* fcc Rh Σ9 (221)[1-10] symmetrical tilt grain boundary containing Ni, substituting for Rh, 2.31 solute atoms per nm²: LDA + Landauer transport (remark: the same calculation in r2SCAN missed its lab check on pure metals' clean boundaries; what a magnetic solute adds depends strongly on the functional; the functionals differ on the solute's moment; may not be converged; its magnetic state is unsure) RA of the spin-up channel alone 0.896 fΩ m², spin-resolved specific resistance (spin down) 0.896 fΩ m²
* L10 TiAl(101) / 2.9 O atoms per nm² / L10 TiAl(101) junction, listed from the bottom up, close-packed rows parallel, the two leads aligned: PBEsol + Landauer transport (remark: the same calculation in r2SCAN missed its lab check on sharp joins of pure metals; an idealized interface; its magnetic state is unsure) RA of the spin-up channel alone 3.36 fΩ m², spin-resolved specific resistance (spin down) 3.36 fΩ m²